Simulation summary

We ran transition-state theory on HSE06-D3(BJ)//r²SCAN+rVV10 with a ωB97M-V cluster correction on the reaction O-H* + Al(OMe)3 → O-Al(OMe)2* + MeOH (first ligand exchange) on SiO<sub>2</sub>(101) (α-cristobalite, 4.9 single silanols/nm²) (1.63 nm² cell) (remark: r2SCAN+rVV10 missed its lab check on barriers) and found that its base-10 logarithm of the forward reaction rate constant (s⁻¹) from the adsorbed complex at 100 °C is 7.9, its base-10 logarithm of the forward reaction rate constant (s⁻¹) from the adsorbed complex at 200 °C is 8.6, its base-10 logarithm of the forward reaction rate constant (s⁻¹) from the adsorbed complex at 300 °C is 9.1 and its base-10 logarithm of the forward reaction rate constant (s⁻¹) from the adsorbed complex at 400 °C is 9.4.